Calculated properties

HISS gives self-trapped holes (a peroxide at charge +2) in amorphous In-Ga-Zn oxide (In:Ga:Zn = 2:1:2) (on atoms within a few Å of an O site at the top of the valence band, originally bonded to Zn at 1.91 Å, Zn at 1.95 Å, In at 2.04 Å, Zn at 2.22 Å) (remark: a learned potential made the glass; not checked against measurements, and a related check on crystals missed; a single hole may be bound too weakly; one site in one model) a transition level ε(2+/+) measured down from the CBM of 2.09 eV, a transition level ε(+/0) measured down from the CBM of 2.45 eV, a transition level ε(2+/+) measured from the VBM of 1.23 eV and a transition level ε(+/0) measured from the VBM of 0.87 eV.
r2SCAN + T-matrix and Boltzmann transport predicts that P_O in ZnInGaO4 in R3m, rhombohedral (ordered model, (3 Ga + 1 Zn)-coordinated O site, charge -1, no free-carrier scattering, 1e20 defects/cm³, averaged over directions) (remark: this method missed its lab check on dopants that give free carriers; the defect's scattering is probably a little low; the real, disordered material conducts heat much less well; probably a little high, from the phonon mesh) has a reduction in lattice thermal conductivity at 300 K of 31 % and a defect contribution to the thermal resistivity at 300 K of 18 m K/kW.
ωB97M-V/C-PCM//B3LYP-D4 with no outer waters predicts that the aqueous equilibrium [In(HO2)(H2O)5]²⁺ + HO2⁻ ⇌ [In(HO2)2(H2O)5]⁺ (ligand, in any protonation state: peroxide) (remark: the same calculation in ωB97M-V/SMD missed its lab check) has a base-10 logarithm of the binding constant K at 25 °C of 23.4.
r2SCAN+rVV10//rev-vdW-DF2 gives the dissociation of Al(N(CH3)2)2Cl* into Al(N(CH3)2)2* and Cl* on Al/Ir-terminated IrAl(110) (remark: this method puts whole depositions too far uphill) a reaction energy for separately adsorbed reactants and products of 0.20 eV.
harmonic transition-state theory on RPBE//rev-vdW-DF2 gives the reaction cyclo[CH(SiCl3)CHCHCHCH]* → cyclo[CH(SiCl2)CHCHCHCH]* + Cl* on Ni/Si-terminated NiSi(010) (axes b < a < c) a log10(k1/s⁻¹), forward step, T = 200 °C of -3.4, a log10(k1/s⁻¹), forward step, T = 300 °C of -0.5, a log10(k1/s⁻¹), forward step, T = 400 °C of 1.6, a log10 of the reverse rate constant in s⁻¹ at 300 °C, per site at unit coverages of -5.3 and a log10 of the reactive sticking coefficient at 300 °C of -13.6.
ωB97M-V//ωB97X-D3(BJ) gives gas-phase cleavage of IrO2(OH)⁺ into IrO2 and OH with charge retention on OH (remark: not checked against measurements; the double hybrid and the other functionals disagree) an energy of dissociation at 0 K of 6.06 eV.
ωB97M-V//ωB97X-D3(BJ) predicts that the gas-phase dissociation HfCp2Me2⁺ → HfCp2Me + CH3⁺ (remark: not checked against measurements) has an energy of dissociation at 0 K of 4.85 eV.
RPBE//rev-vdW-DF2 gives the surface reaction CH3CHC(O)CHCHCHCH_ads → CH3CHC(O)CHCHCHC_ads + H_ads on single-crystal Rh(111) (remark: not checked against measurements) a reaction energy for separately adsorbed reactants and products of -0.09 eV.
rev-vdW-DF2//r2SCAN+rVV10 predicts that the etch step (*Ge)SiF3 + HF(g) → *GeH + SiF4(g) (HF breaking the last Si-Ge back bond; once the site has reacted with 2 HF) on Si0.5Ge0.5(100)-(2×1), with one H on each dimer atom (at a site where one Si atom starts bonded to F at 1.58, F at 1.59, F at 1.59, Ge at 2.37 Å, 1.22 nm² cell) (remark: r2SCAN+rVV10 missed its lab check on barriers; one random arrangement of the alloy) has an intrinsic barrier from the adsorbed state of 1.41 eV, an ETS relative to the separated reactants of 1.18 eV and an Ea,rev (from the adsorbed products) of 2.60 eV.
r2SCAN meta-GGA predicts that O at the coincidence interface of Ru(0001) with N-terminated WC-type TaN(0001) (most stable site, one solute atom per 1.01 nm², matched at 16:13 surface cells, rotated by 13.9°, TaN strained by 2.2% and 2.2%) (remark: an idealized interface, with no sites tried inside the TaN) has a minimum O-Ru distance from the solute of 1.97 Å, an atoms-in-molecules (AIM) charge of the O solute atom of -0.89 e and an oxygen solute atomic volume from Voronoi analysis of 12.5 Å³.
r2SCAN-D4/SMD//B3LYP-D4 predicts that In-N bond breaking by HBr(aq) in InN modeled as an In(OH)2(H2O)-NH2 cluster (3 further explicit waters, etchant at 1 mol/L, its parts already together, a path on which the metal first binds the new group) (remark: this method missed its lab check; includes the metal's uptake of water; the metal may hold too few waters) has a G(reactant complex) − G(separated reactants) at 25 °C of -51.2 kJ/mol, a G(TS1) − G(separated reactants) for In–Br formation at 25 °C of -46.8 kJ/mol, an intermediate free energy referenced to the free reactants (bond not yet broken, entering group other than water bonded to the metal, 25 °C) of -71.5 kJ/mol, a G(TS2) − G(separated reactants) for the In–N bond-breaking step at 25 °C of -32.7 kJ/mol and a ΔGPC relative to isolated reactants (T = 25 °C) of -56.8 kJ/mol.
r2SCAN meta-GGA gives an In atom (bonded to 5 O; to 6 O without the defect; 2.47 Å from the defect) at an O vacancy (charge +2; the missing O was bonded to 2 In and 2 Zn; nearest metals Zn at 2.2 Å, Zn at 2.4 Å, In at 2.5 Å, In at 2.7 Å and Ga at 2.9 Å) in a-In–Ga–Zn–O with cation ratio In:Ga:Zn = 2:1:1 (remark: such values missed their lab check, which had only other elements; a learned potential made the glass; includes a lasting rearrangement of the glass) a nuclear quadrupole interaction constant C_Q(¹¹⁵In) of 325 MHz and a ηQ of 0.39.
ωB97X-D3(BJ) predicts that gaseous Ru(CO)3(CNMe)⁺ (doublet, cation of: tricarbonyl(methyl isocyanide)ruthenium) has a zero-point energy EZP of 2.003 eV.
rev-vdW-DF2 predicts that *BH3 → *BH2 + *H on Mo(110) predosed with boron to 23.2 atoms nm⁻² (1.12 nm² cell) has a boron-hydrogen distance in the activated complex (bond being broken) of 1.61 Å, a magnitude of the TS imaginary frequency with the slab atoms held fixed of 325 cm^-1, a q_Bader(ads) at the TS of -0.18 e and a ZPVE correction to the forward barrier height of -0.07 eV.
transition-state theory with Eckart tunneling on ωB97M-V//ωB97X-D3(BJ) predicts that the gas-phase reaction Si(CH3)3(OCH3) + cyclo[CH2SiH2CH2SiH2] → Si(CH3)3(CH2SiH2CH2SiH2OCH3) (second reactant: a molecular model of a carbosilane ring of two Si; surface modeled: a low-k organosilicate) (remark: not checked against measurements) has a common logarithm of the high-pressure limiting rate coefficient in cm³ molecule⁻¹ s⁻¹ at 100 °C of -38.9, a common logarithm of the high-pressure limiting rate coefficient in cm³ molecule⁻¹ s⁻¹ at 200 °C of -34.1, a common logarithm of the high-pressure limiting rate coefficient in cm³ molecule⁻¹ s⁻¹ at 300 °C of -31.0 and a common logarithm of the high-pressure limiting rate coefficient in cm³ molecule⁻¹ s⁻¹ at 400 °C of -28.7.
scalar-relativistic r2SCAN predicts that an isolated pair of neutral Co and Hg atoms (lowest electronic state found, the interaction energy over the bare nuclei's repulsion) (remark: not checked against measurements; r2SCAN's free Co atom has a configuration that isn't the lowest in CCSD(T)) has a screening function φ(1 Å) of 0.00561, a screening function φ(1.1 Å) of 0.00398, a screening function φ(1.2 Å) of 0.00283, a screening function φ(1.3 Å) of 0.00201, a screening function φ(1.4 Å) of 0.00142 and a screening function φ(1.5 Å) of 0.000993.
RPBE on r2SCAN geometries gives the recoil ejection of NH2 from the surface of Si(100)-(2×1), with one NH2 and one H on each dimer, and every NH2 on the same side of the row (kick along the outward normal to the group NH2 as a whole, which has 1 N-Si bond to the surface and whose N lies 0.61 Å below the highest atom, 1.18 nm² cell at 0 K) (remark: the same calculation in r2SCAN missed its lab check on differences between elements' cohesive energies) a frozen-geometry removal energy E_rem of neutral NH2 of 3.62 eV.
r2SCAN on HSE06 geometries predicts that the (V_Al–N_O) defect complex in sapphire (Al2O3) (charge -3, spin 1/2, about C1 symmetry, nucleus: Al with 6 O at 1.91 to 1.92 Å, part of the defect, 3.71 Å from the atom with the most spin) (remark: the isotropic part lacks core polarization) has an isotropic ²⁷Al HFCC of -0.34 MHz and a ²⁷Al anisotropic hyperfine constant b (A∥ = a + 2b) of 0.41 MHz.
r2SCAN+rVV10 gives Hf0.5Zr0.5O2 in the monoclinic P21/c phase (clamped to the polar phase's (001) plane at -3% biaxial strain, in its own lowest orientation, one quasi-random Hf16Zr16O64 cell) a Hf effective coordination number of 6.6, an average length of bonds to Hf of 2.101 Å, a Zr effective coordination number of 6.6, an average length of bonds to Zr of 2.112 Å, an O effective coordination number of 3.4 and an average length of bonds to O of 2.106 Å.
binary-encounter-Bethe (BEB) theory on Hartree-Fock orbitals with an ωB97M-V threshold predicts that gaseous GaClI2 (name: chlorodiiodogallium) (remark: not checked against measurements) has a total electron-impact ionization cross section Q_ion(10 eV) of 0.0206 Å², a total electron-impact ionization cross section Q_ion(12 eV) of 0.979 Å², a total electron-impact ionization cross section Q_ion(15 eV) of 3.65 Å², a total electron-impact ionization cross section Q_ion(20 eV) of 7.71 Å², a total electron-impact ionization cross section Q_ion(30 eV) of 12.3 Å² and a total electron-impact ionization cross section Q_ion(50 eV) of 15.2 Å².
r2SCAN meta-GGA predicts that bcc W(110) with an ordered adlayer of one O atom per primitive surface cell (primitive surface cell) (remark: the layer's order was imposed) has an average W–O bond length between deposited atoms and the substrate of 2.05 Å.
PBEsol on HSE06 geometries gives the (C_i–C_i) defect complex in C in Fd-3m, cubic (charge +1, spin 1/2, about C2h symmetry, nucleus: C with 4 C at 1.41 to 1.60 Å, 1.98 Å from the atom with the most spin, mean of 2 alike) (remark: not a gapped ground state in this method) an A_iso(¹³C) of 21.7 MHz, a ¹³C anisotropic hyperfine parameter b (A∥ = a + 2b) of 2.00 MHz and a Voronoi atomic spin population ρ of 0.017 electrons.
r2SCAN meta-GGA gives the (H_i–B_Mg) defect complex in rock-salt MgO (charge +2, Cs symmetry, local vibrational mode: the 6th highest of 7) (remark: its lab check passed, but had no case like this) a change in harmonic wavenumber when the defect's boron-11 atom is replaced by boron-10 of 21.5 cm^-1.
ωB97M-V//ωB97X-D3(BJ) gives the splitting of a free ZrFCl molecule into neutral ZrF and Cl fragments (remark: not checked against measurements; a ground state's spin is unsure) a 0 K bond dissociation energy of 5.11 eV.